monoclinic NaMn₆(P₃O₁₀)(P₂O₇)₂ (P2₁/m)
functional: HSE06
calculated band gap: 5.01 eV

AlRuO4 (P21/c)
functional: HSE06
calculated band gap: 1.76 eV

trigonal K₃Mg₂CdF₉ (P3̄m1)
functional: HSE06
calculated band gap: 7.68 eV

rhombohedral Mg₃Au₂Zn₇ (R3̄m)
functional: r2SCAN
calculated band gap: 0.00 eV

triclinic C₁₄H₁₂N₂O₄ (P1̄)
functional: HSE06
calculated band gap: 3.96 eV

rhombohedral Mg₂TaMoO₆ (R3)
functional: HSE06
calculated band gap: 3.11 eV

triclinic C₁₆H₈Br₂F₄N₂ (P1̄)
functional: HSE06
calculated band gap: 4.09 eV

tetragonal Ba₄Sm₂Cu₂O₉ (P4̄n2)
functional: HSE06
remark: 4f levels left out
calculated band gap: 3.63 eV

rhombohedral CsTl₂V₃F₁₂ (R3̄m)
functional: HSE06
calculated band gap: 3.18 eV

Cs2NaAg3F12 (R-3)
functional: HSE06
calculated band gap: 3.86 eV

C15H16BrNO4 (P21)
functional: r2SCAN+rVV10
calculated band gap: 3.99 eV

monoclinic RbAgCdCl₄ (P2₁/m)
functional: r2SCAN+rVV10
calculated band gap: 2.79 eV

double perovskite Ba₂LuTaO₆
functional: HSE06
calculated band gap: 5.05 eV

Ti6CoGa2 (P-62m)
functional: r2SCAN
calculated band gap: 0.00 eV

triclinic Ag₅CuF₆ (P1̄)
functional: HSE06
calculated band gap: 0.00 eV

trigonal Nb₃AtBr₇ (P3m1)
functional: r2SCAN+rVV10
calculated band gap: 0.57 eV

Y6CoI10 (P-1)
functional: HSE06
calculated band gap: 0.68 eV

orthorhombic CrTh₂N₃ (Immm)
functional: r2SCAN
calculated band gap: 0.00 eV

Na6OSe2 (P-3m1)
functional: r2SCAN
calculated band gap: 2.10 eV

triclinic CuS₃I (P1)
functional: r2SCAN+rVV10
calculated band gap: 1.55 eV

monoclinic FrMoBr₆ (C2/c)
functional: HSE06
calculated band gap: 0.91 eV

monoclinic AgSnGeTe₃ (P2₁/m)
functional: HSE06
calculated band gap: 0.00 eV

Sc3NpS6 (P21/m)
functional: HSE06
calculated band gap: 0.89 eV

orthorhombic CsNdHgSe₃ (Cmcm)
functional: HSE06
remark: 4f levels left out
calculated band gap: 2.27 eV